Simulation summary

r2SCAN+D3(BJ) predicts that a sheet of TiPtSe2Te2 (space group Pm) (1 layer) has a cleaving energy of 0.43 J/m2.